Calculated properties

Crystal & Case & Theory & Remark & Result \\
\hline
(0001)-oriented beta-Si$_{3}$N$_{4}$ with surface concentrations of 6.0 NH$_{2}$/nm2 and 6.0 NH/nm2 & reaction N-H* + SiMe4 → N-SiMe3* + CH4 (first ligand exchange), 1.50 nm² cell & transition-state theory on HSE06-D3(BJ)//r²SCAN+rVV10 & r2SCAN+rVV10 missed its lab check on barriers & log10 surface reaction rate constant (s⁻¹, from the adsorbed state, 100 °C) -17.8; log10 surface reaction rate constant (s⁻¹, from the adsorbed state, 200 °C) -11.4; log10 surface reaction rate constant (s⁻¹, from the adsorbed state, 300 °C) -7.3; log10 surface reaction rate constant (s⁻¹, from the adsorbed state, 400 °C) -4.4 \\
amorphous Si2N2O with 1.7 NH2, 3.4 OH and 3.4 NH per nm² & etch step (*NH)(*O)Si(OH)2 + H2O(g) + H2O(g) → (*O)Si(OH)3 + *NH2 + H2O(g) (H2O breaking the Si-N back bond, with a second H2O as the proton's relay; once the site has reacted with 1 H2O), at the Si that starts bonded to O at 1.62, O at 1.63, O at 1.66 and N at 1.71 Å, whose 1.71 Å bond breaks, 1.18 nm² cell & transition-state theory on r²SCAN+rVV10 & this method missed its lab check on barriers; a higher saddle may lie on the way; its edge-sharing tetrahedra may be unusually reactive; one patch of a glass that a learned potential made; one site of one small amorphous model; the products lie above the transition state; the surface is metastable, as it has a lower form & log10 of the elementary-step rate constant in s⁻¹ from the adsorbed state at T = 25 °C -21.6; log10 of the elementary-step rate constant in s⁻¹ from the adsorbed state at T = 250 °C -7.3; log10 of the elementary-step rate constant in s⁻¹ from the adsorbed state at T = 600 °C 0.4 \\
low-cristobalite SiO$_{2}$(101) carrying 4.9 single (Q³) SiOH groups per 100 Å² & reaction O-W(NtBu)2(NMe2)* + NH3 → O-W(NtBu)2(NH2)* + HNMe2 (co-reactant's ligand exchange; following O-H* + W(NtBu)2(NMe2)2 → O-W(NtBu)2(NMe2)* + HNMe2; the grafted W is bonded to one O of the surface), 1.63 nm² cell & transition-state theory on RPBE//r²SCAN+rVV10 & r2SCAN+rVV10 missed its lab check on barriers; a higher saddle may lie on the way & log10 surface reaction rate constant (s⁻¹, from the adsorbed state, 300 °C) -0.5; log10 surface reaction rate constant (s⁻¹, from the adsorbed state, 400 °C) 1.2 \\
Nb(110) with 3.3 Cl per nm² on its terrace & etch step *NbCl3 + *Cl → NbCl4(g) (the Nb is an adatom, and takes Cl from the terrace), 1.23 nm² cell & transition-state theory on rev-vdW-DF2//r²SCAN+rVV10 & not checked against measurements; a higher saddle may lie on the way; the products lie above the transition state; the saddle may be that of another motion & log10(k/s⁻¹) for barrier crossing at 25 °C 6.3; log10(k/s⁻¹) for barrier crossing at 250 °C 9.1; log10(k/s⁻¹) for barrier crossing at 600 °C 10.6 \\
AlN(10$\bar{1}$0) passivated with NH$_{2}$ on Al and H on N, one on each top-layer atom & reaction N-H* + AlHMe2 → N-AlMe2* + H2 (first ligand exchange), 0.93 nm² cell & transition-state theory on HSE06-D3(BJ)//r²SCAN+rVV10 & r2SCAN+rVV10 missed its lab check on barriers & log10 k$_{ads}$→TS (k in s⁻¹) at 100 °C 2.0; log10 k$_{ads}$→TS (k in s⁻¹) at 200 °C 4.3; log10 k$_{ads}$→TS (k in s⁻¹) at 300 °C 5.8; log10 k$_{ads}$→TS (k in s⁻¹) at 400 °C 6.9 \\
otherwise clean Si(111)-2×2 with adatoms & reaction F* + H* → HF(g) (recombinative desorption) at an adatom and the nearest rest atom (Si-F and Si-H), 1.54 nm² cell & transition-state theory on RPBE//r²SCAN+rVV10 & r2SCAN+rVV10 missed its lab check on barriers & log10(k/s⁻¹) at 400 °C -5.7; log10(k/s⁻¹) at 600 °C -1.3; log10(k/s⁻¹) at 800 °C 1.5; log10(k/s⁻¹) at 1000 °C 3.4 \\
hydroxylated α-Al$_{2}$O$_{3}$ (0001) with a bridging OH density of 15.3 nm⁻² & reaction O-Zr(NMe2)3* + H2O → O-Zr(NMe2)2(OH)* + HNMe2 (co-reactant's ligand exchange; following O-H* + Zr(NMe2)4 → O-Zr(NMe2)3* + HNMe2; the grafted Zr is bonded to one O and two OH of the surface), 1.37 nm² cell & transition-state theory on HSE06-D3(BJ)//r²SCAN+rVV10 & r2SCAN+rVV10 missed its lab check on barriers; a lower path may exist & log10(k/s⁻¹) for barrier crossing from an intermediate at 100 °C 4.4; log10(k/s⁻¹) for barrier crossing from an intermediate at 200 °C 6.0; log10(k/s⁻¹) for barrier crossing from an intermediate at 300 °C 7.0; log10(k/s⁻¹) for barrier crossing from an intermediate at 400 °C 7.6 \\
hydroxylated anatase TiO$_{2}$(001) (4.7 terminal OH nm⁻²) & reaction OH* + tBuOH → OtBu* + H2O (surface group's replacement), 1.28 nm² cell & transition-state theory on r²SCAN+rVV10 & not checked against measurements; the products lie above the transition state & log10 k$_{ads}$→TS (k in s⁻¹) at 100 °C 9.8; log10 k$_{ads}$→TS (k in s⁻¹) at 200 °C 10.5; log10 k$_{ads}$→TS (k in s⁻¹) at 300 °C 11.0; log10 k$_{ads}$→TS (k in s⁻¹) at 400 °C 11.3 \\
clean W(110) & reaction Ni(CO)4 → Ni(CO)3* + CO* (dissociative adsorption), 1.13 nm² cell & transition-state theory on r²SCAN+rVV10 & this method missed its lab check on barriers; a lower path may exist & log10 k$_{ads}$→TS (k in s⁻¹) at 100 °C 10.2; log10 k$_{ads}$→TS (k in s⁻¹) at 200 °C 10.7; log10 k$_{ads}$→TS (k in s⁻¹) at 300 °C 11.1; log10 k$_{ads}$→TS (k in s⁻¹) at 400 °C 11.4 \\
monoclinic HfO$_{2}$($\bar{1}$11) with hydroxyl coverages of 2.3 OH/nm² (terminal) and 2.3 OH/nm² (bridging) & reaction O-H* + HfCl4 → O-HfCl3* + HCl (first ligand exchange), 1.31 nm² cell & transition-state theory on RPBE//r²SCAN+rVV10 & r2SCAN+rVV10 missed its lab check on barriers; other bonds change too; this method's largest rise lies between other states & log10 k$_{ads}$→TS (k in s⁻¹) at 100 °C 3.8; log10 k$_{ads}$→TS (k in s⁻¹) at 200 °C 5.7; log10 k$_{ads}$→TS (k in s⁻¹) at 300 °C 6.9; log10 k$_{ads}$→TS (k in s⁻¹) at 400 °C 7.8 \\
GaF$_{3}$(01$\bar{1}$2) slab at its fivefold-coordinated site & ligand transfer F* + BBr3 → Br* + BFBr2, which hands Br to a top Ga atom (originally bonded to 5 F), 2.01 nm² cell & transition-state theory on HSE06-D3(BJ)//r²SCAN+rVV10 & r2SCAN+rVV10 missed its lab check on barriers; a lower path may exist; the products lie above the transition state; the saddle may be that of another motion & log10 k$_{ads}$→TS (s⁻¹) at 150 °C, adsorbed state as reactant 10.8; log10 k$_{ads}$→TS (s⁻¹) at 250 °C, adsorbed state as reactant 11.2; log10 k$_{ads}$→TS (s⁻¹) at 350 °C, adsorbed state as reactant 11.5 \\
otherwise clean Si(001)-2×1, with its top three layers of Ge & reaction Cl* + H* → HCl(g) (recombinative desorption) at the two atoms of one dimer (Ge-Cl and Ge-H), 2.36 nm² cell & transition-state theory on rev-vdW-DF2//r²SCAN+rVV10 & r2SCAN+rVV10 missed its lab check on barriers; the products lie above the transition state & log10(k/s⁻¹) at 400 °C 3.0; log10(k/s⁻¹) at 600 °C 5.4; log10(k/s⁻¹) at 800 °C 6.9; log10(k/s⁻¹) at 1000 °C 7.9 \\
clean InP(110) slab & etch step Br2(g) → Br (on 1 In) + Br (on 1 P) (Br2 breaking its Br-Br bond), 1.47 nm² cell & transition-state theory on RPBE//r²SCAN+rVV10 & not checked against measurements; the saddle may be that of another motion & log10 k$_{ads}$→TS (s⁻¹) at 25 °C, adsorbed state as reactant 8.1; log10 k$_{ads}$→TS (s⁻¹) at 250 °C, adsorbed state as reactant 9.9; log10 k$_{ads}$→TS (s⁻¹) at 600 °C, adsorbed state as reactant 10.9 \\
GaN(10$\bar{1}$0) terminated by Ga–NH$_{2}$ and N–H groups (one per surface Ga and N, respectively) & reaction N-H* + SiH3(NiPr2) → N-SiH3* + HNiPr2 (first ligand exchange), 0.99 nm² cell & transition-state theory on rev-vdW-DF2//r²SCAN+rVV10 & r2SCAN+rVV10 missed its lab check on barriers; a higher saddle may lie on the way & log10 surface reaction rate constant (s⁻¹, from the adsorbed state, 100 °C) -0.2; log10 surface reaction rate constant (s⁻¹, from the adsorbed state, 200 °C) 2.3; log10 surface reaction rate constant (s⁻¹, from the adsorbed state, 300 °C) 3.8; log10 surface reaction rate constant (s⁻¹, from the adsorbed state, 400 °C) 4.9 \\
H-terminated Si$_{0.25}$Ge$_{0.75}$(001)-(2×1) apart from the reaction site & reaction Cl* + H* → HCl(g) (recombinative desorption) at neighbouring atoms of two dimers in one row (Si-Cl and Si-H), 2.51 nm² cell & transition-state theory on HSE06-D3(BJ)//r²SCAN+rVV10 & r2SCAN+rVV10 missed its lab check on barriers; a lower path may exist; one random arrangement of the alloy; the products lie above the transition state & log10(k/s⁻¹) at 300 °C -12.1; log10(k/s⁻¹) at 400 °C -8.2; log10(k/s⁻¹) at 500 °C -5.3 \\
otherwise clean germanium (001)-(2×1) surface & reaction AsHC(CH3)3* → AsH* + H* + CH2C(CH3)2(g) (β-hydride elimination; the group's β H atom goes to a surface Ge atom that is two bonds from its site) at the two atoms of one dimer (Ge-AsHC(CH3)3 and Ge-H), 2.56 nm² cell & transition-state theory on r²SCAN+rVV10 & not checked against measurements; a lower path may exist & log10(k/s⁻¹) at 300 °C -5.9; log10(k/s⁻¹) at 400 °C -3.0; log10(k/s⁻¹) at 500 °C -0.9 \\